Task: estimate the PW91 result for rhombohedral Al2NP (space group No. 160).
Answer: volume 15.5 Å3/atom

Q: What does DFT (LDA) give for the (100) surface of CaN2 (space group I4/mmm) (5.3 Å film)?
A: The electronic DOS in a window of about ±0.2 eV centered on the Fermi energy is 0.609 states/eV per atom.